First-principles data

We ran r2SCAN+rVV10 on ScNiAs in #216 and found that its mean sound velocity (Debye average) is 3.94 km/s, its maximum sound velocity over all directions is 6.22 km/s, its lowest elastic wave velocity along any direction is 3.45 km/s, its characteristic acoustic impedance of the polycrystalline material is 38.0 MRayl and its κ_min (Cahill, 300 K) is 1.00 W m⁻¹ K⁻¹.
When Tm3ScNi8Sn4 in #221 is calculated with r2SCAN meta-GGA (remark: metallic, and in good metals electrons carry most of the heat), the mean sound velocity (Debye average) is 2.51 km/s, the maximum sound velocity over all directions is 4.57 km/s, the lowest elastic wave velocity along any direction is 2.07 km/s, the characteristic acoustic impedance of the polycrystalline material is 44.0 MRayl and the κ_min (Cahill, 300 K) is 0.73 W m⁻¹ K⁻¹.
When ZnC2N3 in #12 is calculated with r2SCAN+rVV10, the mean sound velocity (Debye average) is 1.93 km/s, the maximum sound velocity over all directions is 7.99 km/s, the lowest elastic wave velocity along any direction is 1.08 km/s, the characteristic acoustic impedance of the polycrystalline material is 8.8 MRayl and the κ_min (Cahill, 300 K) is 0.65 W m⁻¹ K⁻¹.
When NaCaAs in #216 is calculated with r2SCAN meta-GGA, the mean sound velocity (Debye average) is 3.25 km/s, the maximum sound velocity over all directions is 5.12 km/s, the lowest elastic wave velocity along any direction is 2.81 km/s, the characteristic acoustic impedance of the polycrystalline material is 13.8 MRayl and the κ_min (Cahill, 300 K) is 0.62 W m⁻¹ K⁻¹.
We ran r2SCAN meta-GGA on SrZn2P2 in #164 and found that its mean sound velocity (Debye average) is 3.54 km/s, its maximum sound velocity over all directions is 5.74 km/s, its lowest elastic wave velocity along any direction is 2.79 km/s, its characteristic acoustic impedance of the polycrystalline material is 24.6 MRayl and its κ_min (Cahill, 300 K) is 0.80 W m⁻¹ K⁻¹.
We ran r2SCAN meta-GGA on BaGa2Te4 in #66 and found that its mean sound velocity (Debye average) is 1.80 km/s, its maximum sound velocity over all directions is 3.35 km/s, its lowest elastic wave velocity along any direction is 1.40 km/s, its characteristic acoustic impedance of the polycrystalline material is 14.6 MRayl and its κ_min (Cahill, 300 K) is 0.30 W m⁻¹ K⁻¹.
We ran r2SCAN meta-GGA on Zn2GaTaN4 in #121 and found that its mean sound velocity (Debye average) is 3.48 km/s, its maximum sound velocity over all directions is 6.43 km/s, its lowest elastic wave velocity along any direction is 2.50 km/s, its characteristic acoustic impedance of the polycrystalline material is 45.1 MRayl and its κ_min (Cahill, 300 K) is 1.10 W m⁻¹ K⁻¹.
When FePS in #14 is calculated with r2SCAN meta-GGA, the mean sound velocity (Debye average) is 5.96 km/s, the maximum sound velocity over all directions is 9.33 km/s, the lowest elastic wave velocity along any direction is 4.69 km/s, the characteristic acoustic impedance of the polycrystalline material is 43.3 MRayl and the κ_min (Cahill, 300 K) is 1.43 W m⁻¹ K⁻¹.
When LuScNi2B8 in Amm2 is calculated with DFT (PBEsol) (remark: metallic, and in good metals electrons carry most of the heat), the mean sound velocity (Debye average) is 5.34 km/s, the maximum sound velocity over all directions is 8.99 km/s, the lowest elastic wave velocity along any direction is 3.96 km/s, the characteristic acoustic impedance of the polycrystalline material is 53.6 MRayl and the κ_min (Cahill, 300 K) is 1.65 W m⁻¹ K⁻¹.
When Cs4CdP2 in #166 is calculated with r2SCAN+rVV10, the mean sound velocity (Debye average) is 1.36 km/s, the maximum sound velocity over all directions is 2.89 km/s, the lowest elastic wave velocity along any direction is 0.93 km/s, the characteristic acoustic impedance of the polycrystalline material is 9.2 MRayl and the κ_min (Cahill, 300 K) is 0.22 W m⁻¹ K⁻¹.
We ran r2SCAN meta-GGA on PbAlO(BO3) in Pnma and found that its mean sound velocity (Debye average) is 3.15 km/s, its maximum sound velocity over all directions is 6.21 km/s, its lowest elastic wave velocity along any direction is 1.54 km/s, its characteristic acoustic impedance of the polycrystalline material is 31.7 MRayl and its κ_min (Cahill, 300 K) is 1.04 W m⁻¹ K⁻¹.
When Sm2OSeF2 in #176 is calculated with r2SCAN meta-GGA, the mean sound velocity (Debye average) is 2.99 km/s, the maximum sound velocity over all directions is 5.31 km/s, the lowest elastic wave velocity along any direction is 2.55 km/s, the characteristic acoustic impedance of the polycrystalline material is 33.8 MRayl and the κ_min (Cahill, 300 K) is 0.78 W m⁻¹ K⁻¹.